Relaxed structures from a DFT study of a free-standing (010) film of 6 cation layers cut from monoclinic (P21/c) ZrO2; with 1 × (3 O replaced by 2 N) on each face per 27 Å² cell

They can include metastable forms, forms that only their symmetry keeps from distorting, and reference structures, such as a clean host or a free molecule. Many lattices were held, and may come from another functional. Learned potentials proposed many of the starting structures, and made any amorphous part.

A film (4 N, 18 O and 12 Zr atoms), relaxed in r2SCAN+rVV10:
34
Lattice="5.1297 0 0 0.84 5.2242 0 0 0 28.9" pbc="T T F"
O 5.549 2.635 7.006
Zr 4.563 3.766 8.328
Zr 1.389 1.553 8.37
O 5.103 0.05 8.875
N 2.992 2.64 9.011
O 2.546 0.025 9.34
N 5.552 2.711 9.73
Zr 3.973 1.204 10.409
Zr 2.027 3.971 10.618
O 0.539 0.59 11.405
O 3.198 2.551 11.761
O 3.786 5.144 11.907
O 0.93 3.357 12.307
Zr 1.673 1.441 12.934
Zr 4.333 3.697 13.354
O 5.025 1.683 13.939
O 2.319 0.06 14.439
O 2.739 2.673 14.46
O 5.445 4.295 14.961
Zr 3.913 1.085 15.546
Zr 2.093 4.053 15.965
O 0.51 0.745 16.593
O 3.366 2.532 16.993
O 3.618 5.163 17.139
O 0.959 3.202 17.495
Zr 1.608 1.359 18.282
Zr 4.394 3.817 18.491
N 5.132 0.1 19.169
O 2.966 2.638 19.56
N 2.573 0.029 19.889
O 5.523 2.663 20.025
Zr 1.81 4.167 20.531
Zr 4.144 1.156 20.572
O 5.132 0.026 21.894

A film (4 N, 18 O and 12 Zr atoms), relaxed in r2SCAN+rVV10:
34
Lattice="5.1297 0 0 0.84 5.2242 0 0 0 29" pbc="T T F"
O 5.548 2.741 6.99
Zr 4.559 3.872 8.31
Zr 1.386 1.659 8.355
O 5.096 0.157 8.856
N 2.989 2.744 8.996
O 2.541 0.128 9.325
N 5.548 2.819 9.714
Zr 3.971 1.306 10.393
Zr 2.024 4.074 10.603
O 0.541 0.695 11.383
O 3.197 2.658 11.745
O 2.95 0.024 11.895
O 0.924 3.461 12.293
Zr 1.669 1.546 12.917
Zr 4.326 3.791 13.34
O 5.023 1.775 13.921
O 2.298 0.154 14.414
O 2.74 2.771 14.446
O 5.456 4.396 14.956
Zr 3.896 1.151 15.521
Zr 2.095 4.173 15.965
O 0.482 0.961 16.663
O 3.25 2.556 16.936
O 3.671 5.157 17.047
O 1.099 3.636 17.708
Zr 1.712 1.422 18.289
Zr 4.324 3.676 18.448
O 3.038 2.452 19.406
N 3.419 5.08 19.771
N 0.421 2.253 19.853
Zr 1.938 3.602 20.8
Zr 3.974 1.176 20.868
O 5.9 4.944 21.634
O 2.934 2.435 22.01
